We ran DFT (PBEsol) on the bismuth ruthenium iron oxide Bi₂RuFeO₆ in R3 (+1% (0001) biaxial strain) and found that its cell parameter a is 5.674 angstrom, its c lattice constant is 13.06 angstrom, its crystallographic density Dx is 9.178 g cm⁻³, its average nearest-neighbor distance is 2.078 angstrom, its minimum first-shell coordination distance d_min of Ru is 2.026 angstrom and its longest center-to-vertex distance in the Ru coordination polyhedron is 2.030 angstrom.
When ZrTiSi2 in Pmn21 is calculated with DFT (PBE), the cell parameter a is 3.727 angstrom, the b lattice parameter is 6.771 angstrom, the c lattice constant is 5.184 angstrom, the crystallographic density Dx is 4.957 g cm⁻³, the average nearest-neighbor distance is 2.544 angstrom and the minimum first-shell coordination distance d_min of Ti is 2.590 angstrom.